Simulation summary

HgMg5O6 [#12] by DFT-LDA → E_f -2.37 eV per atom
CoScH6 [#166] by r2SCAN meta-GGA → E_f -0.26 eV per atom
AlSiO3 [#162] by r2SCAN meta-GGA → directionally averaged hole effective mass (harmonic mean) 0.897 m_e, maximum phonon frequency at Γ (simulation cell) 849.6 1/cm
YLaAgCu [F-43m] by HSE06 hybrid DFT → calculated bandgap 0.00 eV
W3Ta5N8 [#12] by r2SCAN meta-GGA → E_f -0.78 eV per atom
Sc4OSe3 [Cmmm] by MACE-MPA-0 (machine-learned potential) (remark: without LO-TO splitting) → top zone-centre optical mode 357 1/cm
CuKS [#63] by PET-MAD-S 1.6 (machine-learned potential) → maximum phonon frequency at Γ (simulation cell) 321.6 1/cm
FeInCaF6 [#156] by PBEsol+DMFT → calculated bandgap 4.38 eV
AlGaYN3 [#186], cell parameters taken from ScGaAlN3 by BLYP → calculated bandgap 2.48 eV
InBr2Cl [#1] by r2SCAN meta-GGA → calculated bandgap 3.43 eV
Cu2InGaSe4 [I-4] by r2SCAN+D4 → maximum phonon frequency at Γ (simulation cell) 312.2 1/cm, ΔH_mix relative to CuInSe2 (I-42m) and CuGaSe2 (I-42m) -4.915 meV per atom
GaMnInF6 [#149] by HSE06 hybrid DFT → mean atomic volume 17.1 A^3/atom
SnGe2Pb2 [Cm] by PET-MAD-S 1.6 (machine-learned potential) → E_f 0.16 eV per atom
BaSrCaFeO5 [Imm2], at 4 GPa by PET-OMat-S (machine-learned potential) → mean atomic volume 14.1 A^3/atom
ZnInF3 [#221] by DFT (PBEsol) → bulk modulus B 85 GPa
AlMgNS [#123] by TASK → average electron effective mass 0.20 m_e